First-principles data

Q: What does HSE12 give for the (010) surface of BaMgF4 in Cmc21 (21.9 Å film) (remark: doubtful: it includes the strain energy of another functional's geometry)?
A: The surface formation energy is 0.32 J/m².

Q: What does DFT-r2SCAN give for the (11-20) surface of In2Al2AsSb3 in P3m1 (11.0 Å film)?
A: The surface formation energy is 0.48 J/m².

Task: estimate the DFT (LDA) result for the (100) surface of CoPdP in P4/nmm (3.6 Å film) (remark: doubtful: it includes the strain energy of another functional's geometry).
Answer: surface formation energy 2.04 J/m²

Task: estimate the DFT-PBEsol result for the (100) surface of InGa2Al3P6 in C2 (17.6 Å film).
Answer: surface formation energy 0.92 J/m²

Task: estimate the DFT-PBEsol result for the (010) face of monoclinic Ga₂S₂Te in #9 (slab thickness = 10.4 Å).
Answer: surface formation energy 0.57 J/m²

Q: What does DFT-PBEsol give for the (100) face of orthorhombic CsAlH₂ in #63 (slab thickness = 8.9 Å)?
A: The surface formation energy is 0.34 J/m².

Q: What does DFT-r2SCAN give for the (001) surface of Co4PtNi8 in C2/m (10.2 Å film)?
A: The surface formation energy is 2.72 J/m².

Q: What does DFT-PBEsol give for the (10-10) face of hexagonal Pt₅Al in #189 (slab thickness = 4.1 Å)?
A: The surface formation energy is 2.33 J/m².